Computed values

Within r2SCAN meta-GGA, SnRhLa [Pnma, No. 62] is found to have a mean Bader atomic volume of lanthanum of 22.2 Å3, a mean Bader atomic volume of rhodium of 23.8 Å3 and a mean Bader atomic volume of tin of 23.7 Å3. Sn<sub>3</sub>RuLa [I4mm, No. 107] was studied in r2SCAN meta-GGA, where its mean Bader atomic volume of lanthanum equals 24.7 Å3, its mean Bader atomic volume of ruthenium equals 23.1 Å3 and its mean Bader atomic volume of tin equals 26.0 Å3. Within r2SCAN meta-GGA, NiSrOS [P4/nmm, No. 129] is found to have a mean Bader atomic volume of strontium of 17.3 Å3, a mean Bader atomic volume of nickel of 10.4 Å3, a mean Bader atomic volume of oxygen of 13.1 Å3 and a mean Bader atomic volume of sulfur of 28.0 Å3. Cr<sub>2</sub>EuNaO<sub>8</sub> [I-4m2, No. 119] was studied in r2SCAN meta-GGA, where its mean Bader atomic volume of sodium equals 8.0 Å3, its mean Bader atomic volume of europium equals 14.7 Å3, its mean Bader atomic volume of chromium equals 7.0 Å3 and its mean Bader atomic volume of oxygen equals 15.9 Å3. Pa<sub>2</sub>AgLiO<sub>6</sub> [R3, No. 146] was studied in r2SCAN meta-GGA, where its mean Bader atomic volume of lithium equals 3.5 Å3, its mean Bader atomic volume of silver equals 18.3 Å3, its mean Bader atomic volume of protactinium equals 15.7 Å3 and its mean Bader atomic volume of oxygen equals 14.5 Å3. Ga2Te2Se [Cc] was studied in r²SCAN+rVV10, where its mean Bader atomic volume of gallium equals 16.9 Å3, its mean Bader atomic volume of tellurium equals 40.3 Å3 and its mean Bader atomic volume of selenium equals 32.4 Å3. Within r2SCAN meta-GGA, SrCaCuSi3 [Fmmm] is found to have a mean Bader atomic volume of strontium of 18.7 Å3, a mean Bader atomic volume of calcium of 14.6 Å3, a mean Bader atomic volume of copper of 19.9 Å3 and a mean Bader atomic volume of silicon of 25.2 Å3. Within r²SCAN+U, Cs3Ag2PuBr9 [P-3m1] is found to have a mean Bader atomic volume of cesium of 41.0 Å3, a mean Bader atomic volume of silver of 19.0 Å3, a mean Bader atomic volume of plutonium of 20.3 Å3 and a mean Bader atomic volume of bromine of 38.8 Å3.